{"compound": "zincblende CdS", "system": "+1.5% biaxial (110) strain at constant perpendicular cell length", "method": "GW (G0W0 from PBE)", "calculated band gap [eV]": 1.8, "expt.": "unstrained CdS (sphalerite, F-43m): band gap = 2.42 eV (298 K)"}
{"compound": "Co2CdSiO5", "space_group": "P4/nmm, no. 129", "method": "PBE+U", "volume [Å³/atom]": 12}
{"compound": "CaPbSb4O12", "space_group": "P-31m, no. 162", "method": "PBEsol", "calculated smallest direct gap [eV]": 2.845}
{"compound": "GaInAl2O6", "space_group": "P-6m2, no. 187", "method": "PBEsol", "density [g/cm³]": 5.104, "average nearest-neighbor distance [Å]": 1.974, "cell length a [Å]": 3.251, "unit cell dimension c [Å]": 11.89, "mean distance between the aluminum site and the 6 closest atoms [Å]": 2.070}
{"compound": "AlIn3P2As2", "space_group": "Cm, no. 8", "system": "+1.5% equibiaxial strain in (100)", "method": "LDA", "calculated smallest direct gap [eV]": 0.423}
{"compound": "Pd2As", "space_group": "Cmc21", "system": "+0.75% biaxial strain in the (001) plane", "method": "SevenNet-0 (machine-learned potential)", "E_strain [meV/atom]": 1.319, "average in-plane stress (tensile positive) [GPa]": 0.419}
{"compound": "ZnNi3N", "space_group": "Pm-3m, no. 221", "method": "SCAN", "volume [Å³/atom]": 10}
{"compound": "LiCuV2O4", "space_group": "Imma", "method": "PBE+U", "total magnetic moment per atom [μ_B/atom]": 0.1}
{"compound": "PdNiGeSi", "space_group": "Pm", "system": "+0.8% uniaxial strain along [100]", "method": "PBEsol", "cell length a [Å]": 5.503, "unit-cell parameter b [Å]": 3.399, "unit cell dimension c [Å]": 5.911, "density [g/cm³]": 7.984, "average nearest-neighbor distance [Å]": 2.356, "shortest Ge–neighbor distance in the first coordination shell [Å]": 2.387}
{"compound": "RuNbSr2O6", "space_group": "P4/mcc, no. 124", "method": "SevenNet-0 (machine-learned potential)", "highest zone-center phonon frequency of the computed cell [cm^-1]": 716.3, "configurational energy (I4/m ordering taken as zero) [meV/atom]": 14.44}
{"compound": "α-Ti", "space_group": "P63/mmc", "method": "r²SCAN", "density of states within about 0.2 eV of the Fermi energy [states/eV per atom]": 0.933, "mean magnitude of the group velocity on the Fermi surface [10⁵ m/s]": 3.114}
{"compound": "Ge7Si", "space_group": "P3m1, no. 156", "system": "under uniaxial strain of -2.25% in the [11-20] direction, other dimensions fixed", "method": "Tersoff (force field)", "E_strain [meV/atom]": 5.717, "uniaxial stress σ (positive in tension) [GPa]": -3.691}
{"compound": "ZnHgS2", "space_group": "P3m1, no. 156", "system": "-1.6% equibiaxial strain in (0001)", "method": "LDA", "volume [Å³/atom]": 21}
{"compound": "MgZr2TiBi2", "space_group": "Immm", "system": "+2% biaxial strain in the (001) plane", "method": "LDA", "calculated band gap [eV]": 0.0}
{"compound": "Mo3WS8", "space_group": "Imm2, no. 44", "system": "-1% equibiaxial strain in (010)", "method": "PBE+D3(BJ)", "volume [Å³/atom]": 17}
{"compound": "CuBSe2", "space_group": "P3m1", "method": "LDA", "lowest optical phonon frequency at Γ (imaginary shown as negative) [cm^-1]": 66.98}